Computed values

* Pb4MnS5 in I4: HSE06 hybrid DFT computed band gap 1.50 eV